Simulation summary

Calculations on Ba4As2O [I4mm] with r2SCAN+rVV10 and r2SCAN yield a conduction-band Fröhlich electron–phonon coupling constant of 1.44, an Eb (electron polaron) of 31 meV, an e⁻ polaron eff. mass of 0.36 m_e, a hole Fröhlich parameter αh of 1.77, a h⁺ polaron binding energy of 38 meV and a hole effective mass including the polaron correction of 0.61 m_e.